Simulation summary

gas-phase dissociative electron attachment e⁻ + HfF2(NMe2) → HfF2⁻ + NMe2 | ωB97M-V//ωB97X-D3(BJ) (remark: not checked against measurements) | thermochemical threshold energy at 0 K 3.00 eV
Br transfer from adsorbed Al(CH₃CH(CH₂)CH₃)Br to the Al-terminated γ-TiAl(110) surface leaving adsorbed Al(CH₃CH(CH₂)CH₃) | RPBE//rev-vdW-DF2 (remark: this method puts whole depositions too far uphill) | reaction energy (each species adsorbed separately) 0.01 eV